Simulation summary

| compound | space group | method | D(E<sub>F</sub>) [per eV per atom] |
|---|---|---|---|
| SrAg2VS4 | I222 | DFT-r2SCAN | 0.31 |